Simulation summary

gaseous AlH3(PH3)⁻ (doublet, in loosely held pieces, anion of: trihydrido(phosphine)aluminium) was studied in ωB97X-D3(BJ), where its closest Al-H distance equals 1.634 Å and its d(Al–P) equals 3.610 Å.

gaseous AlH3(NHMe2)⁺ (doublet, cation of: (dimethylamine)trihydridoaluminium) was studied in ωB97X-D3(BJ), where its shortest centre–ligand Al–H bond distance equals 1.555 Å, its longest center-to-ligand Al–H distance equals 1.675 Å, its d(Al–N) equals 1.944 Å, its smallest H–Al–H bond angle equals 54 degrees, its maximum H–Al–H valence angle equals 131 degrees and its minimum H-Al-N angle equals 107 degrees.

Within PBE0-D3(BJ), gaseous [AlH2Et]2 is found to have a minimum Al-H distance from the central atom to a ligand of 1.581 Å, a max. Al-H bond length (central atom to ligand) of 1.746 Å, an interatomic distance between the central aluminum atom and the carbon atom of the ligand of 1.955 Å, an IAO atomic charge at the Al centre of 0.76 e, a QTAIM charge on the central Al of 2.26 e and a separation of the two central atoms of 2.612 Å.